Simulation summary

Within HSE06 hybrid DFT, ZnCuTe2 (P3m1) (remark: doubtful: it includes the strain energy of another functional's geometry) is found to have an E_f of -0.29 eV per atom.
Ti2Co2SiGe (Pm) (Pm order with 58% unlike pairs) was studied in r2SCAN+rVV10 (remark: doubtful: it includes the strain energy of another functional's geometry), where its E_f equals -0.69 eV per atom.
ordered Cd0.5Zn0.5S (P-4m2) (under biaxial strain of +1.6% in the (110) plane, other dimensions fixed) was studied in PET-OMat-S (machine-learned potential), where its ΔE vs. the undeformed cell equals 4.642 meV atom⁻¹ and its avg. in-plane stress (+ = tension) equals 1.961 GPa.
Within DFT (PBEsol), AlLaO (P4/nmm) is found to have a cell volume per atom of 21.9 Å³/atom.
Within HSE06 hybrid DFT, HgLi2SiS2Se2 (Aem2) is found to have a calculated E_gap of 2.96 eV.
CuPN2 (I-42d) (-2.4% uniaxial strain along [001]) was studied in PET-OMat-S (machine-learned potential), where its cell volume per atom equals 9.7 Å³/atom.
Within DFT (PBEsol), K6AsBi (P-6m2) (+1% (10-10) biaxial strain) (remark: doubtful: the gap is so narrow that the bands may be crossed or inverted) is found to have a calculated E_gap of 0.03 eV.
tetragonal Pt2Si (+1.2% (100) biaxial strain) was studied in HSE06 hybrid DFT, where its calculated E_gap equals 0.00 eV.
Within r2SCAN meta-GGA, In2Ti6C (Fm-3m) is found to have a cell volume per atom of 16.7 Å³/atom.
AlIn2N2P (P3m1) was studied in GAM, where its cell volume per atom equals 17.5 Å³/atom.
defect chalcopyrite In2HgTe4 was studied in DFT (PBEsol), where its calculated E_gap equals 0.47 eV. Measurements on it find a band gap of 0.86 eV (defect chalcopyrite (uncertain), 298 K).
Within rMS-RPBEl, AgFeTaO6 (P312) is found to have an electronic DOS in a window of about ±0.2 eV centered on the Fermi energy of 0.343 states/eV per atom, an electron spin polarization in an energy window around EF of 36.02 % and a largest on-site spin moment of 2.276 μB.